First-principles data

When hexagonal Ga6Co5Sr (P6/mmm) is calculated with r²SCAN, the average volume per atom is 15.5 Å^3/atom.
When cubic CaNaP (F-43m) (start: r²SCAN) is calculated with G0W0 from r²SCAN, the smallest direct quasiparticle gap from G0W0 on top of r2SCAN is 3.29 eV and the difference between the direct and fundamental band gaps (G0W0 from r2SCAN) is 0.19 eV.
When rhombohedral InKSe2 (R-3m) is calculated with DD-r²SCANH with spin-orbit coupling, the bandgap difference (lowest direct − fundamental, DD-r2SCANH) is 0.11 eV.
When monoclinic VMnF5 (C2/m) is calculated with r²SCAN+U, the ΔE_f is -3.05 eV/atom.
We ran GGA-PBE on anatase TiO2 and found that its net magnetization is 0.00 μB/atom.
When orthorhombic BeCO3 (Ama2) is calculated with HSE06, of the electrons alone, at long wavelengths, the refraction index is 1.526 and the birefringence magnitude is 0.104.
When monoclinic ZrNiO3 (P21/c) (no spin) is calculated with GGA-PBE, the average volume per atom is 11.3 Å^3/atom.
When trigonal RhPb2CsO6 (P-31m) is calculated with r²SCAN+rVV10, the computed energy gap is 1.14 eV.
When Na2CrCl4 (P21/c) is calculated with r²SCAN+rVV10, the largest local moment is 3.42 Bohr magnetons, the volume magnetization μ_0M is 0.00 T and the magnetic energy difference ΔE = E_other − E_FM (lowest-energy other order) is -4 meV per magnetic atom.
We ran r²SCAN on Pd2AgCd (Fm-3m) and found that its rigidity modulus is 25 GPa and its modulus of elasticity in tension is 72 GPa.
We ran PBE against the same mixture on hexagonal SnCuPd (P63/mmc) (compare: mixture) and found that its ΔE_PBE vs. competing-phase mixture is 146 meV per atom.
When La2Al3I12Br3 (R32) is calculated with diffusion Monte Carlo on cohesion (with LDA's fixed nodes), the E_coh (DMC) is 3.27 eV/atom.